With HISS, we obtain for a thin film exposing the (10-10) face of Rb2AgRhCl6 (ca. 12 Å thick, in the ordered crystal's own setting, outermost Rb sites occupied by Na) a calculated band gap of 3.60 eV.

Calculations on Nb2Rh2AsP (P21/m, monoclinic) with r2SCAN yield a heat of formation of -0.83 eV per atom.

With PBEsol, we obtain for the point defect N_O (next to 2 Ni and 1 Te) in NiTeO4 (P21/c, monoclinic) (on 1 of 24 sublattice sites) a cell spin magnetic moment of 1 μB and a largest atomic spin magnetic moment of 1.440 μB.

Calculations on La3P2S(11-20) (P-3m1, trigonal) (10.5-Å-thick slab) with HSE06 (remark: doubtful: it includes the strain energy of another functional's geometry) yield a surface energy γ of 1.21 J m-2.

Calculations on the point defect V_Ni^0 in Y2IrNi3 (R-3m, rhombohedral) (24-atom cell, chemical potentials of the pure elements) with PBEsol yield a defect formation enthalpy ΔHf of 2.13 eV.

With PBEsol, we obtain for Cu4Si(110) (I4/m, tetragonal) (7.9-Å-thick slab) a vacuum work function of 4.16 eV.

With PET-OMat-S (machine-learned potential), we obtain for Eu2SeS3 (Imm2, orthorhombic) a heat of formation of -1.39 eV per atom.

With PBEsol, we obtain for the point defect V_Ir^0 (site 2 of 2) in MnIr3 (I4/mmm, tetragonal) (supercell size: 32 atoms) a density of states N(E) averaged over approximately EF ± 0.4 eV of 0.923 states/eV per atom, a cell spin magnetic moment of 0.000 μB and a largest atomic spin magnetic moment of 2.693 μB.